With GGA-PBEsol, we obtain for the (112̄0) surface of ilmenite-type potassium metaantimonate (10.8 Å film) a surface formation energy of 0.7 J m⁻². Calculations on the (111) surface of fluorite-type PtSn₂ (Fm3̄m) (7.6 Å film) with GGA-PBEsol (remark: doubtful: it includes the strain energy of another functional's geometry) yield a surface formation energy of 0.6 J m⁻². Calculations on Pd₂Ni₃ (C2/m) with GGA-PBE yield a shortest interatomic distance d_min of 2.522 Å. Calculations on HfSSe (C2/m) with r²SCAN+D3(BJ) yield a hole conductivity effective mass (directional harmonic mean) of 0.282 m_e. With MACE-MPA-0 (machine-learned potential), we obtain for a neutral Y monovacancy (6-fold site) in Y₂SSe₂ (P6̄m2) (under -1% of biaxial strain in the (0001) plane (on the ordered crystal's own axes), 35-atom cell, from the pure elements) a formation enthalpy of 6.0 eV. Calculations on an O-for-N substitution in ZrMoN₂ (P6̄m2) (1 in 18) with r²SCAN yield a cell length a of 2.989 Å, a length of lattice vector c of 5.680 Å, an average bond length at the dopant site (7 nearest neighbors) of 2.334 Å and a volumetric strain based on volume per atom of 0.296 %. With rev-vdW-DF2, we obtain for a neutral Zr monovacancy in HfZrSe₂Te₂ (Pm) (24-atom cell) a density of states N(E) averaged over approximately E_F ± 0.4 eV of 0.371 states/eV per atom. Calculations on a sheet of In4TeSeS2 (Pm) (2 layers) with LDA (remark: doubtful) yield an electron affinity of 5.3 eV. With WC, we obtain for the (101̄0) surface of TaMo₃N₄ (P3̄m1) (12.3 Å film) (remark: doubtful: it includes the strain energy of another functional's geometry) a surface formation energy of 2.5 J m⁻². With SevenNet-l3i5+D3(BJ) (machine-learned potential), we obtain for a neutral Li interstitial in InGa₅Al₂N₈ (I4̄m2) (32-atom cell, from the pure elements) a formation enthalpy of 0.9 eV. With GGA-PBEsol, we obtain for an As-for-Te substitution in InAlCTe (R3m) (14.3% As) a cell length a of 3.838 Å, a length of lattice vector c of 20.30 Å, an average bond length at the dopant site (3 nearest neighbors) of 2.428 Å and a volumetric strain based on volume per atom of -2.349 %. With WC, we obtain for the (101̄1) surface of aluminium (Al) (R3̄m) (5.8 Å film) a work function Φ of 4.2 eV. Experiment gives Al (phase not stated) a work function of 4.2 eV (value at 0 K).